Computed values

V_O–N complex (2 N in place of 2 O next to the vacancy) near the a-SiO2/a-InGaZnO4 interface in model 2, within non-crystalline InGaZnO4, 6.6 Å from interface no. 1; HISS (remark: one site in one model; one charge is only metastable; the glass itself may hold the carrier; involves a charge at which two N have bonded as N2 or its anion; includes a wider rearrangement of the stack; an unsure charge correction; the same calculation in HSE06 missed its lab check); (+6/+5) charge transition level above the VBM of amorphous InGaZnO4: 4.37 eV